First-principles data

DFT-LDA predicts that ordered W0.125Mo0.875 (P2/m) has a density of states within about 0.2 eV of the Fermi level of 0.636 states/eV per atom.

DFT-LDA gives Ge3C (P3m1) (under 12 GPa) a density of states within about 0.2 eV of the Fermi level of 0.205 states/eV per atom.